{"formula": "YAsS2", "sg": "Cm", "xc": "LDA", "remark": "doubtful: it includes the strain energy of another functional's geometry", "formation energy from the elements [eV/atom]": -1.36}
{"formula": "YSc3In2N6", "sg": "P3m1", "xc": "PBEsol", "formation energy from the elements [eV/atom]": -1.25}
{"formula": "BaSrAsI", "sg": "R3m", "xc": "LDA", "average volume per atom [Å³ per atom]": 35.9}
{"formula": "Er2SbSe", "sg": "R-3m", "xc": "r2SCAN", "net magnetic moment μ [μ_B/atom]": 1.26}
{"formula": "Rb3BiF6", "sg": "R3", "xc": "HSE06", "theoretical VBM–CBM gap [eV]": 6.26}
{"formula": "ordered W0.5Mo0.5Si0.5Ge1.5", "sg": "Cm", "xc": "HISS+SOC", "density of states within about 0.2 eV of the Fermi energy [states/eV per atom]": 0.064}
{"formula": "NiGaGe", "sg": "P4/nmm", "xc": "HSE06", "average volume per atom [Å³ per atom]": 14.5}
{"formula": "CaTlInBr2Cl2", "sg": "Cm", "xc": "PET-OMAD-S (machine-learned potential)", "incompressibility [GPa]": 12}
{"formula": "LaTiIr2Ga", "sg": "I-4m2", "xc": "MS-PBEl", "formation energy from the elements [eV/atom]": -0.77}
{"formula": "In4GeBi2S", "sg": "I-42m", "xc": "PET-MAD-S 1.6 (machine-learned potential)", "formation energy from the elements [eV/atom]": -0.15}
{"formula": "ScAsSe3", "sg": "P21/m", "xc": "PBEsol", "cell length a [angstrom]": 6.686, "lattice parameter b [angstrom]": 3.781, "length of lattice vector c [angstrom]": 9.643, "density [g/cm³]": 4.982, "mean NN distance [angstrom]": 2.622, "cell angle beta (conventional cell) [°]": 102.7}
{"formula": "Mg3IrAu2", "sg": "P4/mmm", "xc": "r2SCAN", "density of states within about 0.2 eV of the Fermi energy [states/eV per atom]": 0.256}